Calculated properties

According to TASK, a vacant Si site near the interface between a pseudomorphic Si0.75Ge0.25 layer and its Si(001) substrate (3.4 Å into the Si from interface 1) (remark: one site in one model; shallow levels aren't counted; a nearby site is lower; a lower state of another sort isn't counted) has a lowest-energy charge state with the Fermi level at the Si0.75Ge0.25 valence band edge of 0.00 e and a stable charge state at the CBM of Si0.75Ge0.25 of -2 e.